Calculated properties

Formula & Space group & System & Theory & Remark & Result \\
\hline
trigonal HgGaCl & P3m1 & - & vdW-DF-cx & - & hole effective mass (harmonic mean over directions) 0.499 m_0 \\
trigonal ordered Mg$_{0.5}$Cd$_{0.25}$Zn$_{0.25}$O & P3m1 & - & PBEsol & - & hole effective mass (harmonic mean over directions) 1.051 m_0; Hill-averaged shear modulus G$_H$ 34.41 GPa; polycrystalline Young's modulus (Hill) 94.10 GPa; C11 163.9 GPa; C12 93.54 GPa \\
rhombohedral Al$_3$ScO$_6$ & R$\bar{3}$ & - & mTASK & doubtful & hole effective mass (harmonic mean over directions) 3.669 m_0 \\
monoclinic ordered Ba$_{0.25}$Sr$_{0.5}$Ca$_{0.25}$S & P2/m & - & r2SCAN+D3(BJ)-ATM & - & hole effective mass (harmonic mean over directions) 0.566 m_0; highest Γ-point phonon frequency of the simulation cell 270.6 1/cm \\
monoclinic CdPSeS$_2$ & C2/m & - & rVV10 & - & hole effective mass (harmonic mean over directions) 0.807 m_0; Hill-averaged shear modulus G$_H$ 12.18 GPa; polycrystalline Young's modulus (Hill) 31.94 GPa; Poisson's ratio (Voigt–Reuss–Hill average) 0.311 \\
rhombohedral ordered CoPSe$_{0.25}$S$_{0.75}$ & R3 & - & r²SCAN & - & hole effective mass (harmonic mean over directions) 0.469 m_0; highest Γ-point phonon frequency of the simulation cell 470.2 1/cm; mixing energy relative to CoPSe and CoPS in the P213 structure 11.39 meV/atom \\
IrAsS & Pca21 & - & PBEsol & doubtful & hole effective mass (harmonic mean over directions) 0.597 m_0 \\
orthorhombic ordered Sn$_{0.5}$Si$_{0.5}$O$_2$ & Pnc2 & - & r2SCAN+D3(BJ)-ATM & - & hole effective mass (harmonic mean over directions) 1.916 m_0 \\
orthorhombic BaLaCuS$_2$Se & Cmcm & - & r2SCAN+D4 & - & hole effective mass (harmonic mean over directions) 0.785 m_0 \\
monoclinic PbTi$_4$O$_9$ & C2 & - & vdW-DF3-opt2 & - & hole effective mass (harmonic mean over directions) 2.764 m_0 \\
K2SCl4I2 & I4/m & - & r²SCAN & - & hole effective mass (harmonic mean over directions) 1.357 m_0; highest Γ-point phonon frequency of the simulation cell 325.0 1/cm \\
ZrSnBr8 & P2 & - & rVV10 & doubtful & hole effective mass (harmonic mean over directions) 1.198 m_0 \\
La2LuAlO6 & R-3 & - & PBEsol & doubtful & hole effective mass (harmonic mean over directions) 1.439 m_0 \\
monoclinic LiHgI$_3$ & C2/m & - & r²SCAN & - & hole effective mass (harmonic mean over directions) 0.569 m_0; highest Γ-point phonon frequency of the simulation cell 194.0 1/cm \\
tetragonal LiBeP & P4/nmm & under uniaxial strain of +1.5% in the [001] direction, other dimensions fixed & PBEsol+D3(BJ) & - & hole effective mass (harmonic mean over directions) 0.346 m_0; strain-induced change in total energy 0.975 meV/atom; σ$_{uniaxial}$ (tensile > 0) 1.903 GPa \\
trigonal Zn$_3$Se$_2$Te & P3m1 & - & MS-B86bl & - & hole effective mass (harmonic mean over directions) 0.240 m_0 \\
SiWO5 & C2/c & - & r²SCAN & - & hole effective mass (harmonic mean over directions) 3.228 m_0 \\
triclinic In$_2$SnTe$_5$ & P1 & - & mBJ & - & hole effective mass (harmonic mean over directions) 0.552 m_0 \\
orthorhombic ordered Mg$_{0.2}$Cd$_{0.2}$Zn$_{0.6}$Se & Imm2 & - & r²SCAN & - & hole effective mass (harmonic mean over directions) 0.385 m_0 \\
monoclinic YScLu$_4$Ta$_2$O$_{14}$ & C2/m & - & HSE06 & - & hole effective mass (harmonic mean over directions) 1.537 m_0 \\
triclinic InGa$_3$Al$_2$P$_2$As$_4$ & P1 & - & r²SCAN & - & hole effective mass (harmonic mean over directions) 0.219 m_0; highest Γ-point phonon frequency of the simulation cell 426.9 1/cm; mixing energy relative to Ga$_2$AlPAs$_2$ and In$_2$AlPAs$_2$ in the Cm structure 9.932 meV/atom \\
tetragonal Na$_2$CuNbS$_4$ & I$\bar{4}$2m & - & PBEsol & doubtful & hole effective mass (harmonic mean over directions) 1.520 m_0 \\
Cd6MgSe3Te4 & R3m & - & PBEsol & doubtful: the gap is so narrow that the bands may be inverted & hole effective mass (harmonic mean over directions) 0.149 m_0 \\
Ga2Ge2O7 & C2/m & - & LDA & - & hole effective mass (harmonic mean over directions) 1.738 m_0 \\